{"formula": "monoclinic HfO2", "sg": "P21/c", "case": "Ru on Hf's site, in its lowest form at each charge", "xc": "HSE06 hybrid DFT", "remark": "the supercell may bias an open shell's anisotropy; not checked against measurements", "ΔE_form at ε_vol = -1.5% (hydrostatic), q = +1, EF at VBM [meV]": -57, "ΔE_form at ε_vol = +1.5% (hydrostatic), q = +1, EF at VBM [meV]": 40, "E_form(ε_biax = -2%) − E_form(ε_biax = 0), (001) plane, q = +1, EF = EV [meV]": -384, "E_form(ε_biax = +2%) − E_form(ε_biax = 0), (001) plane, q = +1, EF = EV [meV]": 250, "change in defect formation energy at -1% strain under uniaxial stress along [100], charge state +1, Fermi level at the VBM [meV]": -50, "change in defect formation energy at +1% strain under uniaxial stress along [100], charge state +1, Fermi level at the VBM [meV]": 48}
{"formula": "2H-AlN", "case": "Mo_Al center, minimum-energy configuration at every charge state", "xc": "HSE06 hybrid DFT", "remark": "the spin is unsure; not checked against measurements", "change in defect formation energy at -1.5% volumetric strain under hydrostatic deformation, charge state 0 [meV]": 108, "change in defect formation energy at +1.5% volumetric strain under hydrostatic deformation, charge state 0 [meV]": -105, "ΔE_form (-2% biaxial strain, (001) plane, q = 0) [meV]": 396, "ΔE_form (+2% biaxial strain, (001) plane, q = 0) [meV]": -367, "formation energy at -1% strain under [100] uniaxial stress relative to the unstrained crystal, charge state 0, energetically most favourable orientation [meV]": 50, "formation energy at +1% strain under [100] uniaxial stress relative to the unstrained crystal, charge state 0, energetically most favourable orientation [meV]": -83}
{"formula": "3C-SiC", "case": "H_i–P_Si, minimum-energy configuration at every charge state", "xc": "HSE06 hybrid DFT", "remark": "the pair may not be bound; not checked against measurements", "ΔE_form at ε_vol = -1.5% (hydrostatic), q = +2, EF at VBM [meV]": -7, "ΔE_form at ε_vol = +1.5% (hydrostatic), q = +2, EF at VBM [meV]": 3, "ΔEf at -2% biaxial strain in the (001) plane, lowest-energy defect orientation, q = +2, EF = E_VBM [meV]": 121, "ΔEf at +2% biaxial strain in the (001) plane, lowest-energy defect orientation, q = +2, EF = E_VBM [meV]": 269, "formation energy at -1% strain under [110] uniaxial stress relative to the unstrained crystal, charge state +2, energetically most favourable orientation, Fermi level at the valence band maximum [meV]": 109, "formation energy at +1% strain under [110] uniaxial stress relative to the unstrained crystal, charge state +2, energetically most favourable orientation, Fermi level at the valence band maximum [meV]": 53}